DFT results

1T-PtS2 (P-3m1); LMBJ (remark: doubtful); orientationally averaged effective hole mass (harmonic average): 0.661 mₑ